First-principles data

monoclinic hafnium dioxide, fluorine-lanthanum pair (FO–LaHf), charge -1, spin 1/2, on the O site with 3 Hf at a mean 2.08 Å, about C1 symmetry, nucleus: La with 6 O at 2.22 to 2.43 Å and 1 F at 2.34 Å, part of the defect, 4.23 Å from the atom with the most spin / HSE06 (remark: this charge is never the stable one) / N↑ − N↓ in the atom's Voronoi cell 0.000 electrons
4H-carborundum (P63mc, hexagonal), boron-magnesium pair (BC–MgSi), 4H polytype, charge 0, spin 1/2, on the hexagonal site of Si and the quasi-cubic site of C, about C1 symmetry, nucleus: C with 4 Si at 1.88 to 1.89 Å, 2.9 Å from the atom with the most spin / r²SCAN on HSE06 geometries (remark: this charge is never the stable one) / N↑ − N↓ in the atom's Voronoi cell 0.057 electrons